[DFT (r2SCAN)] Cu2ZnGeSeS3 [Cm], (010) surface: surface energy γ = 0.6 J/m2
[DFT (r2SCAN)] Bi2FeO6 [P42/mnm]: formation energy per atom = -1.1 eV per atom